Simulation summary

Al₃Ni₂Sc [P6₃/mmc, hexagonal], neutral antisite Al on the Ni sublattice, 48-atom host supercell, chemical potentials taken from the elemental phases by vdW-DF-cx (remark: doubtful: it includes the strain energy of another functional's geometry) → E_form 1.0 eV
AuY₂Zn [P4/mmm, tetragonal], neutral antisite Au on the Zn sublattice, 32-atom host supercell, chemical potentials taken from the elemental phases by DFT-HSE06 (remark: doubtful: it includes the strain energy of another functional's geometry) → E_form -1.0 eV
CuHfZr₂ [P4/mmm, tetragonal], neutral Zr interstitial, 32-atom host supercell, chemical potentials taken from the elemental phases by DFT-PBEsol → E_form 3.5 eV
Au₂InSb [Pm, monoclinic], neutral vacancy on the Au sublattice (next to 2 Au, 4 In and 2 Sb), 32-atom host supercell, chemical potentials taken from the elemental phases by r2SCAN+SOC (remark: doubtful: it includes the strain energy of another functional's geometry) → E_form 0.5 eV
Pb₅Se₃SnTe₃ [Cm, monoclinic], neutral antisite Sn on the Te sublattice (site 1 of 3), 36-atom host supercell, chemical potentials taken from the elemental phases by DFT-r2SCAN → E_form 2.2 eV
As₄HfNi₃PdTiZr [P1, triclinic], neutral vacancy on the Ni sublattice (4-fold site), 33-atom host supercell, chemical potentials taken from the elemental phases by r2SCAN+rVV10 → E_form 1.1 eV
Ca₃MgO₄ [P4/mmm, tetragonal], neutral antisite Mg on the Ca sublattice (site 2 of 2), 32-atom host supercell, chemical potentials taken from the elemental phases by DFT-r2SCAN → E_form 0.8 eV
BiRh₄Sn₃Sr₂ [P4̄m2, tetragonal], neutral vacancy on the Sn sublattice (5-fold site), 30-atom host supercell, chemical potentials taken from the elemental phases by r2SCAN+SOC (remark: doubtful: it includes the strain energy of another functional's geometry) → E_form 3.3 eV